Within DFT-LDA, germanium incorporated on the aluminum sublattice in Al$_{2}$ScSi (P4/mmm, #123) (1 in 16) is found to have an average DOS within approximately ±0.4 eV of the Fermi level of 0.404 states/eV per atom.
Ta substituting for Sc in ScRuGa5 (P4/mmm) (1 in 4) was studied in r2SCAN+SOC, where its average DOS within approximately ±0.4 eV of the Fermi level equals 0.347 states/eV per atom.
Neutral zinc on the scandium site (next to 3 Sc, 1 Y and 12 Zn) in Zn$_{8}$Sc$_{3}$Y (P3m1, #156) (36-atom cell) was studied in HSE03, where its average DOS within approximately ±0.4 eV of the Fermi level equals 0.541 states/eV per atom.
Within r2SCAN meta-GGA, neutral nickel on the ruthenium site in Al$_{3}$CuNiRu (P3m1, #156) (36-atom cell) is found to have an average DOS within approximately ±0.4 eV of the Fermi level of 0.395 states/eV per atom.
Al$_{6}$Zn$_{2}$ScHf$_{3}$ (R3m, #160) was studied in r2SCAN meta-GGA, where its average DOS within approximately ±0.4 eV of the Fermi level equals 0.495 states/eV per atom and its alloy formation enthalpy from the R-3m parent compounds Sc$_{2}$ZnAl$_{3}$ and Hf$_{2}$ZnAl$_{3}$ equals 13.07 meV/atom.
Within HSE12, BiSn$_{2}$Au$_{6}$ (C2/c, #15) is found to have an average DOS within approximately ±0.4 eV of the Fermi level of 0.299 states/eV per atom.
Within HSE06 hybrid DFT, a neutral missing oxygen atom (next to 2 Ni and 2 Zn) in Zn$_{2}$NiO$_{4}$ (Imma, #74) (28-atom cell) is found to have an average DOS within approximately ±0.4 eV of the Fermi level of 0.016 states/eV per atom, a total magnetic moment per cell of 2 Bohr magnetons and a largest atomic spin magnetic moment of 0.802 Bohr magnetons.
Within DFT-LDA, a neutral As vacancy (site 2 of 3) in Y6PAs5 (C2/m) (36-atom cell) is found to have an average DOS within approximately ±0.4 eV of the Fermi level of 0.218 states/eV per atom.